Computed values

PBE+D3(BJ) gives 2H-SnS2 a lowest zone-center optical phonon frequency (negative if imaginary) of 202.9 cm-1. LAK predicts that Zr3CN2 [Immm] has a density of states within about 0.2 eV of the Fermi energy of 0.274 states/eV per atom. PET-OMAD-S (machine-learned potential) predicts that tetragonal TaRu2Al [P4/mmm] (-1.5% axial strain in the [100] direction) has a volume of 14.2 Å3/atom. PBE predicts that hexagonal AlV [P-6m2] (+1.5% biaxial strain parallel to (0001)) has a volume of 14.9 Å3/atom.